With r²SCAN+rVV10, we obtain for Ti substituting for Mg in wurtzite MgTe [P63mc] (1 in 24) a net spin moment of the cell of 2 μB and a largest spin moment on one atom of 1.700 μB.